According to transition-state theory on r2SCAN+rVV10, the reaction RuO4 → RuO4* (between the inhibitors) at a full inhibitor layer of 1-hexyne (bound by BuCCH → C6H9* + ½ H2; 5.6 per nm²) on pristine (100) surface of TiN (cell footprint 1.78 nm², gas pressure set to 10 Pa) (remark: not checked against measurements; from a constrained structure, not a true saddle; its electronic state is in doubt; the adsorbed precursor is ionized, so this holds only at about one per cell; the inhibitors move aside, over an unknown barrier; the top may be a constrained point on the way into the layer; with estimated vibrations) has a log10 of the prefactor of the reaction from the adsorbed state in s⁻¹ at 250 °C of 12.1 and a decadic logarithm of the rate coefficient in s⁻¹ for reaction out of the adsorbed state at 250 °C of 10.4. According to transition-state theory on r2SCAN+rVV10, the reaction [C9H15N2]* + HfCl4 → Cl* + [C9H15N2]HfCl3* at a full inhibitor layer of 1,3-diisopropylimidazol-2-ylidene (bound by IiPr → C9H15N2* + ½ H2; 1.9 per nm²) on bare Ru(0001) surface (cell footprint 1.57 nm², gas pressure set to 10 Pa) (remark: not checked against measurements; with estimated vibrations) has a log10 of the prefactor of the reaction from the adsorbed state in s⁻¹ at 250 °C of 12.0 and a decadic logarithm of the rate coefficient in s⁻¹ for reaction out of the adsorbed state at 250 °C of -5.8. At the transition-state theory on r2SCAN+rVV10 level, the reaction C6H9* + H2O → BuCCH + OH* at a full inhibitor layer of 1-hexyne (bound by BuCCH → C6H9* + ½ H2; 5.4 per nm²) on bare W(110) surface (cell footprint 1.48 nm², gas pressure set to 10 Pa) (remark: this method missed its lab check on layers' densities and losses; with estimated vibrations) shows a log10 of the prefactor of the reaction from the adsorbed state in s⁻¹ at 250 °C of 10.9 and a decadic logarithm of the rate coefficient in s⁻¹ for reaction out of the adsorbed state at 250 °C of 8.2.